Relaxed structures from a DFT study of the aqueous cleavage of the Si-O bond of Si(OSiH3)F2-OSiH3 (a cluster model of SiO2) by HF2⁻; 2 further explicit waters

They can include metastable forms and fragments. Learned potentials proposed many of the starting structures.

The reactants' complex (4 F, 11 H, 4 O and 3 Si atoms, charge -1, singlet), relaxed in B3LYP-D4 in a continuum of water:
22
pbc="F F F"
F 3.052 -2.131 1.787
Si 1.842 -1.457 0.971
F 0.974 -2.732 0.554
O 1.089 -0.529 2.032
Si -0.083 0.622 2.28
O 2.527 -0.75 -0.287
Si 2.311 0.188 -1.64
F -0.239 -0.407 -0.414
F -2.052 -1.843 -0.418
O -1.447 1.786 -1.3
O -3.813 0.3 -0.882
H -1.432 0.046 2.113
H 0.089 1.049 3.689
H 0.127 1.785 1.395
H 1.51 -0.527 -2.655
H 1.707 1.487 -1.283
H 3.675 0.416 -2.172
H -1.209 -1.212 -0.41
H -0.925 1.017 -0.962
H -1.283 2.495 -0.661
H -3.077 0.932 -1.035
H -3.343 -0.537 -0.7

The products' complex (4 F, 11 H, 4 O and 3 Si atoms, charge -1, singlet), relaxed in B3LYP-D4 in a continuum of water:
22
pbc="F F F"
F -1.023 -1.614 -0.693
Si 0.246 -1.142 -1.606
F 1.067 -2.561 -1.175
O 1.436 -0.181 -0.97
Si 2.912 -0.526 -0.292
O -1.456 1.261 1.546
Si -1.043 -0.088 2.411
F -0.649 0.231 -2.074
F 0.309 -1.596 -3.174
O -2.857 1.074 -0.709
O 0.638 2.409 0.015
H 3.773 -1.249 -1.256
H 3.528 0.78 0.035
H 2.761 -1.322 0.948
H -0.846 0.342 3.816
H 0.223 -0.681 1.916
H -2.121 -1.106 2.344
H -3.534 0.38 -0.701
H 0.891 1.587 -0.448
H -2.142 0.727 -1.283
H -2.035 1.161 0.737
H -0.078 2.113 0.614

An intermediate (4 F, 11 H, 4 O and 3 Si atoms, charge -1, singlet), relaxed in B3LYP-D4 in a continuum of water:
22
pbc="F F F"
F 0.267 -2 0.168
Si -0.158 -0.774 1.244
F -0.598 0.42 2.408
O -1.411 -0.298 0.247
Si -2.643 0.794 0.458
O 1.341 -0.062 1.055
Si 2.045 1.249 1.79
F -1.023 -2.511 -3.628
F -0.414 -1.908 2.401
O 2.104 -0.338 -1.673
O -0.519 -0.458 -2.425
H -3.475 0.707 -0.765
H -2.124 2.175 0.594
H -3.467 0.443 1.638
H 1.283 2.491 1.524
H 3.394 1.373 1.19
H 2.177 1.037 3.25
H -0.808 -1.667 -3.116
H 2.555 0.496 -1.877
H -0.913 -0.478 -1.524
H 0.457 -0.389 -2.255
H 1.932 -0.302 -0.707

An intermediate (4 F, 11 H, 4 O and 3 Si atoms, charge -1, singlet), relaxed in B3LYP-D4 in a continuum of water:
22
pbc="F F F"
F 0.597 1.922 1.177
Si -0.136 0.427 1.557
F -0.69 -1.142 1.806
O -1.208 0.581 0.189
Si -1.484 1.85 -0.808
O 1.19 -0.334 0.365
Si 2.594 0.424 -0.175
F -1.232 1.123 2.625
F 1.007 0.22 2.793
O -2.099 -1.794 -0.803
O 0.51 -2.466 -0.867
H -2.602 1.459 -1.706
H -0.311 2.178 -1.658
H -1.89 3.075 -0.071
H 2.282 1.5 -1.137
H 3.37 -0.64 -0.853
H 3.342 0.948 0.983
H -2.494 -1.584 -1.663
H -1.846 -0.918 -0.41
H -0.478 -2.353 -0.914
H 0.922 -1.214 -0.098
H 0.656 -3.262 -0.332

An intermediate (4 F, 11 H, 4 O and 3 Si atoms, charge -1, singlet), relaxed in B3LYP-D4 in a continuum of water:
22
pbc="F F F"
F 2.068 0.303 1.766
Si 0.494 0.46 1.118
F -0.171 -0.136 2.565
O 0.612 -1.195 0.448
Si 1.788 -2.307 0.73
O -1.135 0.637 0.399
Si -2.147 1.925 0.541
F 1.194 1.09 -0.346
F 0.392 2.058 1.719
O 0.496 0.256 -2.812
O -1.109 -1.144 -1.35
H 3.105 -1.904 0.174
H 1.948 -2.613 2.173
H 1.363 -3.551 0.035
H -1.596 3.161 -0.071
H -3.386 1.567 -0.199
H -2.515 2.207 1.95
H 0.107 0.98 -3.326
H -0.35 -1.433 -0.704
H 0.825 0.669 -1.979
H -0.594 -0.672 -2.093
H -1.388 -0.359 -0.737
